Simulation summary

* AlAu3Ba2Ge4 [P-4m2, #115]: r²SCAN unscreened plasma energy of free electrons 4.14 eV, least unscreened plasma energy over polarisations 2.30 eV, lowest plasmon 12.17 eV, sunlight absorbed by an opaque piece 43 %, daylight through a 10 nm film 27 %, width of hyperbolic range 0.00 eV
* Pd2CuP [Pnma]: r²SCAN unscreened plasma energy of free electrons 3.67 eV, least unscreened plasma energy over polarisations 3.10 eV, lowest plasmon 16.75 eV, plasmonic quality −ε1/ε2 at 633 nm 0.15, sunlight absorbed by an opaque piece 43 %, daylight through a 10 nm film 32 %
* Ba3Cu2Ga3 [C2/m, #12]: r²SCAN unscreened plasma energy of free electrons 3.03 eV, least unscreened plasma energy over polarisations 2.24 eV, lowest plasmon 9.63 eV, plasmonic quality −ε1/ε2 at 633 nm 0.41, sunlight absorbed by an opaque piece 41 %, daylight through a 10 nm film 37 %
* Ag2La3Pd7 [R-3m, #166]: r²SCAN unscreened plasma energy of free electrons 2.86 eV, least unscreened plasma energy over polarisations 2.40 eV, lowest plasmon 9.00 eV, plasmonic quality −ε1/ε2 at 633 nm 0.07, sunlight absorbed by an opaque piece 42 %, daylight through a 10 nm film 24 %
* Au6Pd5Sc [Immm, #71]: r²SCAN unscreened plasma energy of free electrons 5.01 eV, least unscreened plasma energy over polarisations 4.88 eV, plasmonic quality −ε1/ε2 at 633 nm 0.23, sunlight absorbed by an opaque piece 37 %, daylight through a 10 nm film 25 %, width of hyperbolic range 0.00 eV
* Heusler PbPd2Y [Fm-3m, #225]: r²SCAN unscreened plasma energy of free electrons 5.07 eV, plasmonic quality −ε1/ε2 at 633 nm 0.86, sunlight absorbed by an opaque piece 41 %, daylight through a 10 nm film 48 %, mean interband ε2 from 800 to 2500 nm 26
* AuBa3Pt2 [Cmmm, #65]: r²SCAN unscreened plasma energy of free electrons 3.87 eV, least unscreened plasma energy over polarisations 3.45 eV, lowest plasmon 9.01 eV, sunlight absorbed by an opaque piece 56 %, daylight through a 10 nm film 27 %, width of hyperbolic range 0.00 eV
* Sc6MoSb2 [P-62m]: r²SCAN unscreened plasma energy of free electrons 1.22 eV, least unscreened plasma energy over polarisations 1.02 eV, lowest plasmon 14.69 eV, plasmonic quality −ε1/ε2 at 633 nm 0.09, sunlight absorbed by an opaque piece 48 %, daylight through a 10 nm film 31 %
* GaNi4Y4 [C2/m, #12]: r²SCAN unscreened plasma energy of free electrons 3.27 eV, least unscreened plasma energy over polarisations 2.58 eV, lowest plasmon 13.69 eV, plasmonic quality −ε1/ε2 at 633 nm 0.17, sunlight absorbed by an opaque piece 39 %, daylight through a 10 nm film 26 %
* Ge4P4Rh [P1, #1]: r²SCAN unscreened plasma energy of free electrons 3.10 eV, least unscreened plasma energy over polarisations 2.63 eV, lowest plasmon 18.77 eV, sunlight absorbed by an opaque piece 60 %, daylight through a 10 nm film 34 %, width of hyperbolic range 0.00 eV
* Al6Au12Mg [R-3, #148]: r²SCAN unscreened plasma energy of free electrons 4.73 eV, least unscreened plasma energy over polarisations 4.47 eV, plasmonic quality −ε1/ε2 at 633 nm 0.78, sunlight absorbed by an opaque piece 27 %, daylight through a 10 nm film 24 %, width of hyperbolic range 0.00 eV
* Al2GaLaPt [I4mm, #107]: r²SCAN unscreened plasma energy of free electrons 4.38 eV, least unscreened plasma energy over polarisations 3.61 eV, lowest plasmon 13.75 eV, plasmonic quality −ε1/ε2 at 633 nm 0.24, sunlight absorbed by an opaque piece 40 %, daylight through a 10 nm film 25 %
* Ni2SbTe [P-3m1]: r²SCAN+rVV10 unscreened plasma energy of free electrons 4.32 eV, least unscreened plasma energy over polarisations 2.58 eV, lowest plasmon 17.43 eV, plasmonic quality −ε1/ε2 at 633 nm 0.48, sunlight absorbed by an opaque piece 39 %, daylight through a 10 nm film 33 %
* Cu2InSc [P63/mmc, #194]: r²SCAN unscreened plasma energy of free electrons 2.80 eV, lowest plasmon 12.87 eV, plasmonic quality −ε1/ε2 at 633 nm 0.04, sunlight absorbed by an opaque piece 48 %, daylight through a 10 nm film 27 %, width of hyperbolic range 0.00 eV
* CaYSi3 [Cmcm]: r²SCAN unscreened plasma energy of free electrons 3.71 eV, least unscreened plasma energy over polarisations 3.10 eV, lowest plasmon 14.93 eV, plasmonic quality −ε1/ε2 at 633 nm 0.22, sunlight absorbed by an opaque piece 43 %, daylight through a 10 nm film 33 %
* AlSr [Cmcm, #63]: r²SCAN unscreened plasma energy of free electrons 2.99 eV, least unscreened plasma energy over polarisations 2.35 eV, lowest plasmon 10.03 eV, plasmonic quality −ε1/ε2 at 633 nm 0.14, sunlight absorbed by an opaque piece 50 %, daylight through a 10 nm film 41 %
* Al4Ni3Pt [R3, #146]: r²SCAN unscreened plasma energy of free electrons 2.67 eV, lowest plasmon 19.79 eV, sunlight absorbed by an opaque piece 46 %, daylight through a 10 nm film 25 %, width of hyperbolic range 0.00 eV, mean interband ε2 from 800 to 2500 nm 36
* InNa2Pd3 [R-3m, #166]: r²SCAN unscreened plasma energy of free electrons 4.81 eV, least unscreened plasma energy over polarisations 4.17 eV, lowest plasmon 7.32 eV, plasmonic quality −ε1/ε2 at 633 nm 0.47, sunlight absorbed by an opaque piece 38 %, daylight through a 10 nm film 32 %
* MoSSb2 [C2/m, #12]: r²SCAN unscreened plasma energy of free electrons 2.16 eV, least unscreened plasma energy over polarisations 0.42 eV, lowest plasmon 18.77 eV, sunlight absorbed by an opaque piece 54 %, daylight through a 10 nm film 24 %, width of hyperbolic range 0.09 eV
* Co2SrZn3 [P6/mmm, #191]: r²SCAN unscreened plasma energy of free electrons 3.16 eV, lowest plasmon 11.94 eV, plasmonic quality −ε1/ε2 at 633 nm 0.38, sunlight absorbed by an opaque piece 40 %, daylight through a 10 nm film 28 %, mean interband ε2 from 800 to 2500 nm 39
* Pd5AgSi [P4/mmm]: r²SCAN unscreened plasma energy of free electrons 5.36 eV, least unscreened plasma energy over polarisations 4.67 eV, plasmonic quality −ε1/ε2 at 633 nm 0.31, sunlight absorbed by an opaque piece 37 %, daylight through a 10 nm film 27 %, width of hyperbolic range 0.00 eV
* RhSn4Sr2Zn3 [P-4m2, #115]: r²SCAN unscreened plasma energy of free electrons 4.96 eV, least unscreened plasma energy over polarisations 3.04 eV, lowest plasmon 12.35 eV, sunlight absorbed by an opaque piece 38 %, daylight through a 10 nm film 26 %, width of hyperbolic range 0.00 eV
* RhV3 [Cmcm, #63]: r²SCAN unscreened plasma energy of free electrons 3.81 eV, least unscreened plasma energy over polarisations 3.56 eV, lowest plasmon 10.34 eV, plasmonic quality −ε1/ε2 at 633 nm 0.30, sunlight absorbed by an opaque piece 32 %, daylight through a 10 nm film 14 %
* Mg2Zn6Ga [P-3m1]: r²SCAN unscreened plasma energy of free electrons 5.93 eV, least unscreened plasma energy over polarisations 5.51 eV, lowest plasmon 12.34 eV, plasmonic quality −ε1/ε2 at 633 nm 0.80, sunlight absorbed by an opaque piece 22 %, daylight through a 10 nm film 9 %